Task: estimate the r2SCAN + SOC + Boltzmann transport with a constant mean free path result for rhombohedral NaSnS$_2$ (space group R$\bar{3}$m) (cell and coordinates from the r²SCAN meta-GGA) (remark: the same calculation in r2SCAN missed its lab check; the lattice has imaginary phonons at 295 K in one or more functionals; a component's sign depends on the scattering that is assumed; so anisotropic that a polycrystal's value can lie far from the mean).
Answer: ordinary R$_H$ (B ∥ a, B → 0, 295 K) 0.453 ×10⁻¹⁰ m³/C, low-field ordinary Hall coefficient R$_H$ at 295 K for B ∥ c -3.88 ×10⁻¹⁰ m³/C and ordinary Hall coefficient R$_0$ in the weak-field limit at 295 K, averaged over directions (negative for electron-like carriers) -0.991 ×10⁻¹⁰ m³/C

Task: estimate the PBEsol + Boltzmann transport with a constant mean free path result for Zr3Cu4Si4 (space group Immm) (r2SCAN structure, axes a < b < c) (remark: the same calculation in r2SCAN missed its lab check).
Answer: ordinary R$_H$ (B ∥ a, B → 0, 295 K) -1.55 ×10⁻¹⁰ m³/C, ordinary Hall coefficient for B ∥ b and ω$_{cτ}$ ≪ 1 at 295 K (R$_H$ < 0 for electrons) 3.20 ×10⁻¹⁰ m³/C, low-field ordinary Hall coefficient R$_H$ at 295 K for B ∥ c 6.35 ×10⁻¹⁰ m³/C and ordinary Hall coefficient R$_0$ in the weak-field limit at 295 K, averaged over directions (negative for electron-like carriers) 2.67 ×10⁻¹⁰ m³/C

Task: estimate the PBEsol + Boltzmann transport with a constant mean free path result for hexagonal YMgPd (space group P$\bar{6}$2m) (cell and coordinates from the r²SCAN meta-GGA) (remark: the same calculation in r2SCAN missed its lab check; the mean Hall coefficient's sign depends on the scattering that is assumed; so anisotropic that a polycrystal's value can lie far from the mean).
Answer: ordinary R$_H$ (B ∥ a, B → 0, 295 K) -1.85 ×10⁻¹⁰ m³/C, low-field ordinary Hall coefficient R$_H$ at 295 K for B ∥ c 4.60 ×10⁻¹⁰ m³/C and ordinary Hall coefficient R$_0$ in the weak-field limit at 295 K, averaged over directions (negative for electron-like carriers) 0.302 ×10⁻¹⁰ m³/C

Q: What does HSE06 + Boltzmann transport with a constant mean free path give for PtHg (space group P4/mmm) (r2SCAN structure) (remark: the same calculation in r2SCAN missed its lab check; the mean Hall coefficient's sign depends on the scattering that is assumed)?
A: The ordinary R$_H$ (B ∥ a, B → 0, 295 K) is -0.494 ×10⁻¹⁰ m³/C, the low-field ordinary Hall coefficient R$_H$ at 295 K for B ∥ c is 2.04 ×10⁻¹⁰ m³/C and the ordinary Hall coefficient R$_0$ in the weak-field limit at 295 K, averaged over directions (negative for electron-like carriers) is 0.350 ×10⁻¹⁰ m³/C.

Q: What does r2SCAN + Boltzmann transport with a constant relaxation time give for cubic Rb (space group Im$\bar{3}$m) (cell and coordinates from the r²SCAN meta-GGA) (remark: this method missed its lab check on Hall coefficients for a constant mean free path)?
A: The ordinary low-field Hall coefficient R$_H$ at 295 K (negative for electrons) is -5.91 ×10⁻¹⁰ m³/C.

Task: estimate the HSE06 + Boltzmann transport with a constant mean free path result for Os4Al13 (space group C2/m) (r2SCAN structure, axes b < c < a) (remark: the same calculation in r2SCAN missed its lab check; so anisotropic that a polycrystal's value can lie far from the mean).
Answer: ordinary Hall coefficient R$_0$ in the weak-field limit at 295 K, averaged over directions (negative for electron-like carriers) 8.42 ×10⁻¹⁰ m³/C

Q: What does LAK + Boltzmann transport with a constant relaxation time give for tetragonal CsCu$_4$Se$_3$ (space group P4/mmm) (cell and coordinates from the r²SCAN meta-GGA) (remark: the same calculation in r2SCAN missed its lab check on Hall coefficients for a constant mean free path; so anisotropic that a polycrystal's value can lie far from the mean)?
A: The ordinary R$_H$ (B ∥ a, B → 0, 295 K) is 6.88 ×10⁻¹⁰ m³/C, the low-field ordinary Hall coefficient R$_H$ at 295 K for B ∥ c is 5.49 ×10⁻¹⁰ m³/C and the ordinary Hall coefficient R$_0$ in the weak-field limit at 295 K, averaged over directions (negative for electron-like carriers) is 6.41 ×10⁻¹⁰ m³/C.

Q: What does r2SCAN + Boltzmann transport with a constant mean free path give for hexagonal ScPtIn (space group P$\bar{6}$2m) (cell and coordinates from the r²SCAN meta-GGA) (remark: this method missed its lab check; so anisotropic that a polycrystal's value can lie far from the mean)?
A: The ordinary R$_H$ (B ∥ a, B → 0, 295 K) is 1.72 ×10⁻¹⁰ m³/C, the low-field ordinary Hall coefficient R$_H$ at 295 K for B ∥ c is 9.97 ×10⁻¹⁰ m³/C and the ordinary Hall coefficient R$_0$ in the weak-field limit at 295 K, averaged over directions (negative for electron-like carriers) is 4.47 ×10⁻¹⁰ m³/C.

Q: What does HSE06 + Boltzmann transport with a constant relaxation time give for orthorhombic Sc$_3$RhC$_4$ (space group Immm) (r2SCAN-relaxed structure, a < b < c) (remark: the same calculation in r2SCAN missed its lab check on Hall coefficients for a constant mean free path; the lattice has imaginary phonons at 295 K in one or more functionals; a component's sign depends on the scattering that is assumed; so anisotropic that a polycrystal's value can lie far from the mean)?
A: The ordinary R$_H$ (B ∥ a, B → 0, 295 K) is 2.10 ×10⁻¹⁰ m³/C, the ordinary Hall coefficient for B ∥ b and ω$_{cτ}$ ≪ 1 at 295 K (R$_H$ < 0 for electrons) is 6.14 ×10⁻¹⁰ m³/C, the low-field ordinary Hall coefficient R$_H$ at 295 K for B ∥ c is 3.08 ×10⁻¹⁰ m³/C and the ordinary Hall coefficient R$_0$ in the weak-field limit at 295 K, averaged over directions (negative for electron-like carriers) is 3.77 ×10⁻¹⁰ m³/C.

Q: What does LAK + Boltzmann transport with a constant mean free path give for triclinic Rh$_3$Ga$_5$ (space group P$\bar{1}$) (r2SCAN-relaxed structure, a < b < c) (remark: the same calculation in r2SCAN missed its lab check; a component's sign depends on the scattering that is assumed)?
A: The ordinary Hall coefficient R$_0$ in the weak-field limit at 295 K, averaged over directions (negative for electron-like carriers) is -1.12 ×10⁻¹⁰ m³/C.

Task: estimate the r2SCAN + Boltzmann transport with a constant relaxation time result for tetragonal Hf$_2$Au (space group I4/mmm) (cell and coordinates from the r²SCAN meta-GGA) (remark: this method missed its lab check on Hall coefficients for a constant mean free path).
Answer: ordinary R$_H$ (B ∥ a, B → 0, 295 K) 8.63 ×10⁻¹⁰ m³/C, low-field ordinary Hall coefficient R$_H$ at 295 K for B ∥ c 1.69 ×10⁻¹⁰ m³/C and ordinary Hall coefficient R$_0$ in the weak-field limit at 295 K, averaged over directions (negative for electron-like carriers) 6.32 ×10⁻¹⁰ m³/C

Task: estimate the PBEsol + Boltzmann transport with a constant mean free path result for A7 P (cell and coordinates from the r²SCAN meta-GGA) (remark: the same calculation in r2SCAN missed its lab check; without dispersion, so weakly bound layers or chains may lie too far apart; the mean Hall coefficient's sign depends on the scattering that is assumed).
Answer: ordinary R$_H$ (B ∥ a, B → 0, 295 K) -5.79 ×10⁻¹⁰ m³/C, low-field ordinary Hall coefficient R$_H$ at 295 K for B ∥ c -11.4 ×10⁻¹⁰ m³/C and ordinary Hall coefficient R$_0$ in the weak-field limit at 295 K, averaged over directions (negative for electron-like carriers) -7.65 ×10⁻¹⁰ m³/C